Compound & Space group & Theory & Remark & Directional harmonic mean hole mass ⟨1/mh*⟩⁻¹ [mₑ] \\
\hline
ordered W0.5Mo0.5Se0.25Te1.75 & Pm & rev-vdW-DF2 & doubtful & 1.718 \\